Within DFT-PBEsol, ScGe2GaTe5 (space group P3m1) (remark: doubtful: it includes the strain energy of another functional's geometry) is found to have an energy of formation of -0.40 eV/atom.
ZrSe$_2$ (space group I4$_1$/amd) was studied in DFT (LDA) (remark: doubtful: it includes the strain energy of another functional's geometry), where its energy of formation equals -1.21 eV/atom.
Within PBE+U, KCr$_7$O$_{12}$ (space group R$\bar{3}$) is found to have an energy of formation of -2.10 eV/atom.
TiTa$_2$Nb$_2$N$_5$ (space group R3m) was studied in PET-OMat-S (machine-learned potential), where its energy of formation equals -1.09 eV/atom.